Simulation summary

Crystal, Space group, Theory, Remark, Formation enthalpy [eV atom⁻¹], measured
Ba2PtCuSb2, P-6m2, LDA, -, -0.82, -
HfTl₂Br₆, #12, HSE06, doubtful: it includes the strain energy of another functional's geometry, -1.40, -
Mo₈Ta, #139, PBEsol, -, -0.06, -
BaLaSn2Ge2, P-3m1, r2SCAN, -, -0.64, -
RhHfLiSi, #216, PET-MAD-S 1.6 (machine-learned potential), -, -0.71, -
GeBiTe₃, #162, LDA, -, -0.12, -
Ta₃Ti₃C₄Si₂, #156, r2SCAN, -, -0.84, -
Zn₂Ba₂As₂O, #139, PBEsol, -, -0.97, -
LaTe₂, #12, r2SCAN, -, -1.52, -
B₂CSe, #122, HSE06, -, 0.03, -
GaYF₆, #225, LDA, doubtful: it includes the strain energy of another functional's geometry, -3.56, -
hexagonal HfB₂, -, WC, doubtful: it includes the strain energy of another functional's geometry, -1.14, formation enthalpy = -1.16 eV/atom (298 K)
HgGa2Se2Te2, C2, HSE06, -, -0.51, -
Hf₂H₄SeS₃, #8, LDA, doubtful: it includes the strain energy of another functional's geometry, -0.97, -
TiZrAs₂O, #12, r²SCAN+D3(BJ), -, -1.63, -
Ni₂As, #225, HSE06, -, -0.21, -
Cu3BiS4, I-42m, PET-OMAD-S (machine-learned potential), -, -0.26, -
SnAg₂BeTe₄, #82, r2SCAN, -, -0.24, -
BiTeH, #2, r²SCAN+rVV10, -, -0.05, -
InSbO₄, #12, optB88-vdW, doubtful: it includes the strain energy of another functional's geometry, -1.56, -
SrLiNaSiO₄, #82, RPA@r²SCAN, -, -2.85, -
VTaMg₄As₆, #8, LDA, doubtful: it includes the strain energy of another functional's geometry, -0.18, -
As₂SSe₂, #12, rVV10, -, -0.15, -
Hg6S5Se, C2/m, SevenNet-l3i5 (machine-learned potential), -, 0.02, -